1. Co1 Fe2 Ni5 [P2/m]: DFT (PBEsol) enthalpy of mixing ΔH_mix from the P2/m end members Co₃Ni₅ and Fe₃Ni₅ -26.84 meV/atom, Poisson's ratio ν_H in the Hill approximation 0.292, polycrystalline longitudinal sound velocity 6.396 km/s, transverse acoustic velocity v_T in polycrystalline form 3.469 km/s, Θ_D (elastic) 524.8 K
2. Co2 Fe1 Ni5 [P2/m]: DFT-LDA (remark: doubtful: it includes the strain energy of another functional's geometry) enthalpy of mixing ΔH_mix from the P2/m end members Co₃Ni₅ and Fe₃Ni₅ -2.301 meV/atom